According to rev-vdW-DF2, Si-terminated IrSi(011) slab (axes b < a < c) carrying adsorbed CH3I has a shortest I–Ir bond length between adsorbate and surface of 2.84 Å, an intramolecular C–H bond length of the adsorbed species of 1.09 Å and an intramolecular C–I bond length of the adsorbed species of 2.19 Å.